| crystal | symmetry | method | ideal switching field [MV/cm] |
|---|---|---|---|
| La2FeInO6 | C2/m | a symmetry test for polarity (on r²SCAN+U's structure) | 0 |
| RbGeSbO5 | Pna21 | a switching path (energies and Berry phases in r²SCAN) | 6.6 |
| cubic SrTiO3 | Pm-3m | a symmetry test for polarity (on r²SCAN's structure) | 0 |
| Y2Mo2O7 | I4_1/a | a symmetry test for polarity (on r²SCAN+U's structure) | 0 |
| NbVO5 | Cc | a switching path (energies and Berry phases in r²SCAN+U) | 5.2 |
| AlVO4 | Cmm2 | a switching path (energies and Berry phases in r²SCAN+U) | 17.3 |
| Zn3FeTi4O12 | R3 | a switching path (energies and Berry phases in r²SCAN) | 164.9 |
| Cu2In2SnS5 | P1 | a switching path (energies and Berry phases in r²SCAN+rVV10) | 62.4 |
| Bi2GeSe4 | Cm | a switching path (energies and Berry phases in r²SCAN+D4) | 0.5 |
| Cu2Hg2Cd2In2SnS9 | P1 | a switching path (energies and Berry phases in r²SCAN+rVV10) | 52.4 |
| LiMnF3 | R-3 | a symmetry test for polarity (on r²SCAN+U's structure) | 0 |
| t-lithium iron dioxide | Pna2_1 | a switching path (energies and Berry phases in r²SCAN+U) | 24.0 |
| Bi2Ge4Se7 | R-3m | a symmetry test for polarity (on r²SCAN+D4's structure) | 0 |
| wurtzite cadmium monoxide | P6_3mc | a switching path (energies and Berry phases in r²SCAN) | 11.6 |